First-principles data

At the PW91 level, Ge in P43212 shows a computed band gap Eg of 0.24 eV. At the PBE+D3(BJ) level, beta-Ge3N4 in P63/m (started as P63/m) shows a computed band gap Eg of 1.97 eV. According to PBEsol, rhombohedral KCd₄As₃ in R3̄m, No. 166 has a computed band gap Eg of 0.00 eV. According to PBEsol+D3(BJ), orthorhombic Cd₂Hg₂Cl₃I₅ in Pmm2, No. 25 (+3% isotropic strain within the (001) plane) has a computed band gap Eg of 1.06 eV. According to PBE0, tetragonal manganese(II) chloride in P4₂/nmc, No. 137 (remark: not the ground state) has a computed band gap Eg of 5.44 eV. At the r2SCAN level, orthorhombic Ir₅Ni₃Ge₄ in Pmm2, No. 25 (at a pressure of 6 GPa) shows a computed band gap Eg of 0.00 eV. According to optB86b-vdW, monoclinic Ge₃Si₇ in Cm, No. 8 (sheared by +4.5% between the [001] and [010] axes) has a computed band gap Eg of 0.17 eV. In experiments on Si0.70Ge0.30 (alloy, amorphous), the optical gap is 1.5 eV (film, hydrogenated (a-Si1-xGex:H)). According to PBE+D3, rock-salt sodium fluoride in Fm3̄m, No. 225 has a computed band gap Eg of 6.31 eV. In experiments on it, the band gap is 11.9 eV.